formula  symmetry  case  functional  remark  result
substitutional In on an Hf site near the amorphous HfO2/amorphous InGa3Zn2O8 interface  -  6-coordinated site (all O) in amorphous HfO2, 1.4 Å away from interface 2  HSE06  one site in one model; this method missed its lab check  isotropic 17O hyperfine splitting constant of the atom bearing the most spin density, in the 0 charge state -70.8 MHz
alpha-quartz GeO2  P3121  Hf on Ge's site next to interstitial H, charge 0, spin 1/2, about C1 symmetry, nucleus: Ge with 4 O at 1.76 to 2.18 Å, with the most spin  r2SCAN on HSE06 geometries  this charge is never the stable one  germanium-73 quadrupole coupling constant (QCC) 24.4 MHz; integrated spin magnetization in the atom's Voronoi volume 0.412 electrons
(0001) face of β-Si3N4 bearing 6.0 NH2 and 6.0 NH per 100 Å²  -  reaction N-H* + BEt3 → N-BEt2* + C2H6 (first ligand exchange), periodic cell with a 1.50 nm² cross section  r2SCAN+rVV10  not checked against measurements  E_ads before reaction (negative = bound) -0.96 eV; reaction energy with reactants and products at infinite separation -1.48 eV; reaction energy from isolated reactants to adsorbed products (before desorption) -1.70 eV; gaseous product desorption energy 0.22 eV
the reactant complex of the gas-phase ligand exchange Ru(Me-amd)2(CO)2 + BCl3 → Ru(Me-amd)Cl(CO)2 + BCl2N(C(CH3)(NCH3))(CH3)  -  singlet; Me-amd: N,N'-dimethylacetamidinate  PBE0-D3(BJ)//ωB97X-D3(BJ)  not checked against measurements  ΔH(298 K) relative to separated reactants -114.3 kJ mol⁻¹
amorphous In-Ga-Zn-O (In:Ga:Zn = 5:1:6)  -  Zn atom (with a share of the trapped electrons; neighbours O at 1.93, 2.01 and 2.09 Å; nearest metal In at 2.62 Å; 4.12 Å from the defect) at interstitial H (charge -1; as a hydroxyl; nearest metals Ga at 2.4 Å, In at 2.5 Å, Ga at 2.5 Å, Zn at 2.6 Å and Zn at 2.6 Å)  r2SCAN ΔSCF  not checked against measurements; a learned potential made the glass; it may ionize in a larger cell; metals trap two of the electrons, and in HSE06 such forms are almost never as stable as charge +1; includes a lasting rearrangement of the glass; without the cell's charged background, about 0.2 eV higher per unit of positive charge  Zn 2p chemical shift in binding energy, referenced to the average of all Zn sites in the defect-free film -0.24 eV
zinc-blende ZnS  F-43m  interstitial H, net spin 1 μB at charge 0 and 0 μB at charge -1  DD-r2SCAN  one charge is never the lowest (negative U); such values missed their lab check  vertical optical emission energy, conduction band to defect, charge 0 before capture 0.93 eV; vertical excitation energy from the defect level to the CBM, initial charge state -1 2.97 eV; E_em^vert (h⁺ capture, initial q = -1) 0.96 eV; vertical optical transition energy for hole ionization at q = 0 3.00 eV
one Co adatom on 0.25 ML N/Cu(100)  -  -  r2SCAN+rVV10  this method missed its lab check on metal adatoms; the added element's arrangement is assumed; one such structure, met by chance  E_ads (free-atom reference) after it has entered or rearranged the surface -3.498 eV
bare Mo(110)  -  band of the wag of H bonded to Mo and Si (mixed with the motion of the slab's own bonds; one mode per cell) at the reacting site after the step Si2H6 → SiH3* + SiH3*, 1.1 nm² cell  rev-vdW-DF2  such values missed their lab check in r2SCAN+rVV10; the product may have lower forms  harmonic frequency ω 312 cm⁻¹
CoCl2 (10-14) with one CoCl2 unit added  -  ligand transfer Cl* + HCOOH → HCOO* + HCl, which hands HCOO to the added Co atom (originally bonded to 4 Cl), lateral cell area of 1.49 nm²  r2SCAN+rVV10  this method missed its lab check on barriers; a lower path may exist; the saddle may be that of another motion  activation energy from the adsorbed state 1.14 eV; E_TS relative to the separated reactants -0.28 eV; barrier for the reverse step, starting from an intermediate 0.48 eV; overall barrier height with desorption, max(E_j − E_i) for state j after state i 1.38 eV
amorphous In-Zn oxide (In:Zn = 1:5)  -  Zn atom (bonded to 4 O; 3.40 Å from the defect) at an O vacancy (charge +2; the missing O was bonded to 2 In and 2 Zn; nearest metals In at 2.4 Å, In at 2.5 Å, Zn at 2.6 Å, Zn at 2.6 Å and Zn at 3.4 Å)  r2SCAN  such values missed their lab check; a learned potential made the glass  zinc-67 quadrupolar coupling C_Q 18.8 MHz; quadrupolar asymmetry 0.63
amorphous In-Ga-Zn-O (In:Ga:Zn = 1:4:1)  -  Ga atom (bonded to 5 O; 3.34 Å from the defect) at an O vacancy (charge 0; the missing O was bonded to 1 In and 2 Ga; nearest metals Ga at 1.8 Å, In at 1.8 Å, Ga at 2.6 Å, Ga at 3.3 Å and Ga at 3.3 Å)  LAK on r2SCAN geometries  such values missed their lab check; a learned potential made the glass  C_Q (e²qQ/h) of ⁷¹Ga 3.9 MHz
W on Ga's site with added H near the interface of amorphous Al2O3 on β-Ga2O3(-201)  -  0.3 Å inside β-phase Ga2O3 from interface #1  r2SCAN  one site in one model; shallow levels aren't counted; the passivant doesn't stay bonded at the defect  stable charge state at E_F = VBM of β-Ga2O3 4 e; stable charge with the Fermi level at the CBM of β-Ga2O3 1 e
amorphous In-Ga-Zn-O (In:Ga:Zn = 2:1:3)  -  Zn atom (bonded to 4 O; 2.55 Å from the defect) at an O vacancy (charge +2; the missing O was bonded to 2 In and 2 Zn; nearest metals In at 2.4 Å, In at 2.4 Å, Zn at 2.6 Å, Zn at 3.4 Å and Zn at 3.5 Å)  r2SCAN  such values missed their lab check; a learned potential made the glass  zinc-67 quadrupolar coupling C_Q 27.1 MHz; quadrupolar asymmetry 0.29
O interstitial near the amorphous Al2O3/amorphous In3GaZn2O8 interface  -  layer: amorphous Al2O3, distance from interface 2: 5.0 Å, bonded atoms: 2 Al + 1 O (charge 0), 3 Al (charge -2)  TASK  one site in one model; its depth differs with its charge; the same calculation in HSE06 missed its lab check  disproportionation energy U_eff for 2 D^q → D^(q+1) + D^(q−1), q = -1 -0.64 eV
a Si dangling bond (backed by two O and one Si) near the interface of SiO2 on Si(001) (model 2)  -  0.9 Å into the amorphous SiO2 from interface 1, total charge +1, reaction: Si-H → bare Si + H on a nearby anion  HISS  one path at one site in one model; the same calculation in HSE06 missed its lab check  saddle-point energy vs. neutral passivated site plus a hole at E_V of Si 2.52 eV; relative energy of the final state, referenced to the neutral passivated site and a Si VBM hole 2.27 eV
NH2/H-terminated AlN(10-10) (one NH2 on each top-layer Al, one H on each top-layer N)  -  C atom (in C3H10AlN2O; bonded to 3 H and C; one of 2 alike) of the adsorbed product of the step N-AlMe(OiPr)* + N2H4 → N-Al(OiPr)(NHNH2)* + CH4 (earlier: AlMe2(OiPr) monomer binds at N-H and loses Me as CH4), coverage = 1.08/nm2  r2SCAN on r2SCAN+rVV10 geometries  the product may have lower forms  ground-state QTAIM charge of C -0.01 e; C Bader charge (core-hole state, incl. hole charge) -1.11 e; change in adsorbate Bader electron population from the ground state to the core-hole state (overestimates electron transfer) 0.09; max–min spread in initial-state C 1s chemical shifts among like atoms 0.07 eV
SiH2I2* → SiH2I* + I* step on Si-terminated Mo3Si(110) at a CO precoverage of 3.0 nm⁻²  -  simulation cell of 1.35 nm² in the surface plane  RPBE//rev-vdW-DF2  -  apparent activation energy relative to the gas-phase reactant -0.59 eV; E_TS(covered) − E_TS(clean), both relative to the gas phase 0.13 eV
hexagonal-phase La2O3(0001), bare  -  gain peak (mostly the umbrella of CH3 bonded to Si) in the infrared difference spectrum (after less before, reacting groups only, field normal to the surface, 20 cm-1 line width) of the step SiMe3(NMe2) → SiMe3* + NMe2*, lateral cell size 1.2 nm²  r2SCAN+rVV10  not checked against measurements; the product may have lower forms  infrared intensity per cell of a single line as high as the gain peak 12 km/mol
monoclinic HfO2  P21/c  Ba on Hf's site next to Nb on Hf's site, charge -2, spin 1/2, about C1 symmetry  PBEsol on HSE06 geometries  -  sum of Ba atomic spin populations 0.00 electrons; sum of Hf atomic spin populations 0.09 electrons; sum of Nb atomic spin populations 0.66 electrons; sum of O atomic spin populations 0.25 electrons
InGaZnO4 (amorphous, 6.9 surface OH per nm²)  -  Cl atom (in ClH2OSi; bonded to Si; accepting an H bond from O) of the adsorbed product of the step O-SiHCl2* + H2O → O-SiHCl(OH)* + HCl (earlier: SiHCl3 binds at O-H and loses Cl as HCl), coverage = 0.86/nm2  HSE06 ΔSCF on r2SCAN+rVV10 geometries  not checked against measurements; one small patch, and a learned potential made the glass; the surface is metastable, as it has a lower form; the product may have lower forms  chemical shift ΔE_b of the chlorine 2p3/2 binding energy relative to chlorine bonded to silicon in SiHCl3 vapour -2.15 eV
BN  F-43m  Mg on B's site, net spin 1 μB at charge 0 and 0 μB at charge -1  HSE06 + one-dimensional multiphonon theory  from an extrapolated curve; near or past the s-wave limit, so it only shows fast capture; such values missed their lab check badly, and real capture can be far faster  direct multiphonon hole capture cross-section at 300 K, charge state -1 3.5e-13 cm²; direct multiphonon hole capture cross-section at 150 K, charge state -1 7e-13 cm²; direct multiphonon hole capture cross-section at 450 K, charge state -1 2.4e-13 cm²; C_p (300 K, direct multiphonon capture, defect charge q = -1 before capture) 4.1e-06 cm³/s; activation energy of the hole capture cross section near 300 K for charge state -1 -0.03 eV
the reaction Ni(tmeda)Cl* + AlH3Cl* → NiH(tmeda)Cl* + AlH2Cl* on Al-terminated Ni2Al3(10-11)  -  tmeda: tetramethylethylenediamine  RPBE//rev-vdW-DF2  the barrier may be far too high, as the path may not begin at the reactant's lowest pose; only an estimate, as no saddle converged  E_act vs. separately adsorbed reactants 0.82 eV
amorphous In-Ga-O with In:Ga = 1:2  -  In atom (bonded to 5 O at 2.05 to 2.29 Å), undefected host, quenched structure no. 8  HSE06 on r2SCAN geometries  such values missed their lab check, which had only other elements; a learned potential made the glass  quadrupole coupling constant C_Q of ¹¹⁵In -99 MHz
RuTi  Pm-3m  Na diffusion via vacancies, substitutional on the Ti site, paired with V_Ti  r2SCAN  -  Bader charge on Na in the most stable configuration 0.72 e; local magnetic moment on Na in the most stable configuration 0 Bohr magnetons; ΔV_rel (ground state) -4.6 Å^3; shortest Na–Ru interatomic distance in the most stable configuration 2.72 angstrom; shortest Na–Ti interatomic distance in the most stable configuration 3.02 angstrom
amorphous In-Ga-O with In:Ga = 3:1  -  O atom (bonded to 2 In and 2 Ga; 3.92 Å from the defect) at an O vacancy holding two H (charge +2; as one H on metal and a hydroxyl; the missing O was bonded to 3 In and 1 Ga; nearest metals Ga at 2.0 Å, In at 2.1 Å, In at 2.2 Å, In at 2.4 Å and In at 3.6 Å)  r2SCAN  not checked against measurements; a learned potential made the glass; without the cell's charged background, about 0.2 eV higher per unit of positive charge; with the core hole its sign may differ  O 1s binding energy shift in the initial-state approximation, relative to the O mean in the pristine film -0.25 eV; initial-state O 1s core-level shift (CLS) from the same atom's binding energy in the pristine structure 0.13 eV
the gas-phase oxidative addition Ir(acac)(cod) + SiH2Cl2 → IrH(SiHCl2)(acac)(cod)  -  acac: acetylacetonate, cod: 1,5-cyclooctadiene  transition-state theory with Eckart tunneling on PBE0-D3(BJ)//ωB97X-D3(BJ)  the same calculation in ωB97M-V missed its lab check on rates; overstated, as the saddle lies below the reactants; may be far slower at low pressure  log₁₀ of the second-order rate constant (cm³ molecule⁻¹ s⁻¹) in the infinite-pressure limit at 100 °C -15.9; log₁₀ of the second-order rate constant (cm³ molecule⁻¹ s⁻¹) in the infinite-pressure limit at 200 °C -15.9; log₁₀ of the second-order rate constant (cm³ molecule⁻¹ s⁻¹) in the infinite-pressure limit at 300 °C -15.9; log₁₀ of the second-order rate constant (cm³ molecule⁻¹ s⁻¹) in the infinite-pressure limit at 400 °C -15.8
hafnon (HfSiO4)  -  V_Si–F_O complex, charge -3, atom: F with 2 Hf at 2.02 to 2.21 Å and 2 O at 2.38 to 2.58 Å, part of the defect  HSE06 ΔSCF on r2SCAN geometries  such values missed their lab check, which had only other elements  F 1s binding energy minus that of fluorine substituting for oxygen in charge state +1 -4.48 eV
a-La2Si2O7  -  reaction La-O + NH3 → La-NH2 + H-O of one molecule with one La-O bond, single site chosen for a low-energy TS and product: bond length 2.16 Å, La under attack bound to 6 O, departing O bound to 3 La with angles of 127° and 138° to that bond  r2SCAN+rVV10  a learned potential made the glass; other bonds change too; the attacked bond doesn't fully break  zero-point energy correction to the reaction energy (relative to the free gas and the empty glass) 0.05 eV
gaseous HfI(NMe2)  -  name: (dimethylamido)iodohafnium  binary-encounter-Bethe (BEB) theory on G0W0 levels//ωB97X-D3(BJ)  not checked against measurements  total electron ionization cross section at 50 eV 19.9 Å²; total electron ionization cross section at 70 eV 20.0 Å²; total electron ionization cross section at 100 eV 18.7 Å²; total electron ionization cross section at 200 eV 14.1 Å²; total electron ionization cross section at 500 eV 7.97 Å²; total electron ionization cross section at 1000 eV 4.76 Å²
TiN/o-Hf0.5Zr0.5O2/TiN stack in short circuit ((001)-oriented Pca2_1 film, Ti-terminated (111) electrodes)  -  8 cation planes thick, ordered alloy, rock-salt TiN strained to fit the film, abrupt single-domain model, polarization counted from cubic fluorite, with V in place of all the outermost cations and 1/2 O added for each outermost cation at its top interface, polarized away from the top interface, planes counted from the interface that the polarization points away from  r2SCAN+rVV10  not checked against measurements; some inner layers became distorted  Fermi-level density of states of cation layer 7 0.035 per eV per cation; Fermi-level density of states of cation layer 8 0.32 per eV per cation
N vacancy near the interface of SiO2 on Si3N4 (model 2)  -  3-coordinated site (all Si) in amorphous Si3N4, 6.3 Å away from interface 2  HSE06  one site in one model; the glass itself may hold the carrier; its rebonding leaves an atom further out short of a bond; this method missed its lab check; includes rebonding  unrelaxed trap level (+3 → +2, initial-state geometry) above the valence band top of amorphous Si3N4 2.89 eV; Franck-Condon relaxation energy in charge state +2 after the vertical transition from +3 2.20 eV; unrelaxed trap level (+2 → +3, initial-state geometry) above the valence band top of amorphous Si3N4 -0.88 eV; Franck-Condon relaxation energy in charge state +3 after the vertical transition from +2 1.57 eV; mass-weighted structural difference between the equilibrium geometries in charge states +3 and +2 4.2 amu^½ Å
reaction HCl + Hf(OH)(OSiH3)3 → SiH3(OH) + HfCl(OH)(OSiH3)2 in aqueous solution  -  undissociated solutes at 1 mol L⁻¹ in pure water, no explicit solvent molecules  PBE0-D3(BJ)/SMD//B3LYP-D4  checked against only a few measurements  ΔG_rxn at 25 °C -23.3 kJ mol⁻¹